formula & space group & functional & B$_0$ [GPa] \\
\hline
Co3Pd2Ni3 & R3m & PET-OMat-S (machine-learned potential) & 185 \\
FeRhNi2 & I4/mmm & DFT-r2SCAN & 219 \\
HfTaIr$_6$ & Fm$\bar{3}$m, no. 225 & DFT-PBEsol & 336 \\
Hf$_3$Pd$_2$NiGaAl$_2$ & Amm2, no. 38 & PET-OMat-S (machine-learned potential) & 135 \\
Ga$_8$PAs$_6$Sb & Cm, no. 8 & DFT-PBEsol & 67 \\
Zr$_3$Te$_2$Se & R32, no. 155 & optPBE-vdW & 98 \\
Rh$_3$BSn & I4/mcm, no. 140 & PET-OMAD-S (machine-learned potential) & 210 \\
MnCuFe8Pd4Ni2 & I4/mmm & PET-OMat-S (machine-learned potential) & 117 \\
PtNi$_2$Cu$_3$ & P$\bar{6}$m2, no. 187 & EAM (force field) & 140 \\
Pt3B2 & R-3c & DFT-PBEsol & 267 \\
Y$_2$CoNi$_3$Si$_2$Ge$_2$ & I2$_1$2$_1$2$_1$, no. 24 & PET-OMat-S (machine-learned potential) & 129 \\
CsMnVCl$_6$ & P312, no. 149 & DFT-PBEsol & 19 \\
MoPd12 & Im-3 & PET-OMat-S (machine-learned potential) & 154 \\
ZrSn$_2$S$_4$Se$_2$ & C2/m, no. 12 & rVV10 & 35 \\
Lu$_3$ScGe$_4$ & Cm, no. 8 & PET-OMat-S (machine-learned potential) & 83 \\
ZnCdO$_2$ & Cm, no. 8 & WC & 135 \\